DFT results

Al2O3(0001) (α phase, clean surface), C atom (in C2H6N; bonded to 3 H and N; one of 2 alike) of the adsorbed product of the step SiMe3(NMe2) → SiMe3* + NMe2*, adsorbed at an areal density of 0.73/nm²; HSE06 ΔSCF on r²SCAN+rVV10 geometries (remark: its lab check passed, but had no case like this; the product may have lower forms); BE(C 1s) relative to E_vac of the surface prior to adsorption (single-line experimental calibration) 289.28 eV
Si, Tl at a substitutional site; r²SCAN; shortest Tl–Si bond length, q = 0 2.48 Å; magnitude of the Tl displacement from its lattice site for defect charge 0 0.09 Å; shortest Tl–Si bond length, q = -1 2.48 Å; magnitude of the Tl displacement from its lattice site for defect charge -1 0.04 Å
MoSi2 (C11b structure) with Si replaced by Cu at the (112)[1-10] STGB, solute coverage 1.22 atoms/nm²; r²SCAN; nearest-neighbor Cu-Si distance (shortest) 2.17 Å; nearest-neighbor Cu-Mo distance (shortest) 2.54 Å; q_Bader(Cu solute) -0.43 e; grain boundary expansion relative to the clean boundary, measured along the boundary normal -0.02 Å
gaseous WO2(OMe)2, name: dimethoxodioxotungsten; binary-encounter-Bethe (BEB) theory on Hartree-Fock orbitals with an ωB97M-V threshold (remark: not checked against measurements; Hartree-Fock's electronic state may differ from DFT's); total EI cross section (100 eV) 14.2 Å²; total EI cross section (200 eV) 12.1 Å²; total EI cross section (500 eV) 7.54 Å²; total EI cross section (1000 eV) 4.68 Å²
W in Im-3m, Ag substituting for W at the unstable stacking fault for 1/2[11-1] slip on (112); RPBE on r²SCAN geometries (remark: not checked against measurements; the reference site may not be converged); segregation energy at the site closest to the fault plane (negative = bound) -1.087 eV
GaN, vacancy-H pair (V_{Ga}–H_{i}), most stable geometry for each charge state; r²SCAN (remark: the spin is unsure; not checked against measurements); minimum principal component of the elastic dipole tensor for q = 0 (positive = expansive) 1.7 eV; middle principal value of the elastic dipole tensor P_ij at q = 0 (positive = expands the crystal) 2.0 eV; largest principal value of the elastic dipole tensor in charge state 0 (positive for lattice expansion) 3.9 eV
In-Ga-Zn oxide (amorphous, 5:1:6 metal atomic ratio), O atom (neighbours Ga at 1.85 Å (which has 4 O), Zn at 2.03 Å (4 O), In at 2.12 Å (5 O); 3.22 Å from the defect) at an O vacancy (charge 0; the missing O was bonded to 3 In; nearest metals In at 1.3 Å, In at 2.2 Å, In at 3.0 Å, Zn at 3.3 Å and In at 3.3 Å); r²SCAN with half a core hole (remark: such values missed their lab check; a learned potential made the glass; includes a lasting rearrangement of the glass); O K-edge NEXAFS onset shift referenced to the same atom without the defect -0.45 eV; O K-edge NEXAFS centroid shift referenced to the same atom without the defect 0.29 eV
OSG (SiCOH) with a Si-CH2-Si to Si-O-Si ratio of 1:3 (Si32C16O48H32 cell), reaction Si-O + HF → Si-F + H-O of one molecule with one Si-O bond, lowest obtained in a survey of bonds of the same type; rev-vdW-DF2 on r²SCAN+rVV10 geometries (remark: the same calculation in r2SCAN+rVV10 missed its lab check on reaction energies; the glass is a bond-switching model); energy change on reaction, starting from the free gas and the gas-free glass (negative when favoured) -0.56 eV